Calculations on the reaction Ru(dmpd)* + O* → Ru(CH3C(CH2)CC(CH2)CH3)* + OH* on Ru(10-11) (dmpd: 2,4-dimethylpentadienyl) with r2SCAN+rVV10//rev-vdW-DF2 (remark: the same calculation in rev-vdW-DF2 missed its lab check) yield an activation barrier from the separately adsorbed reactants of 1.77 eV.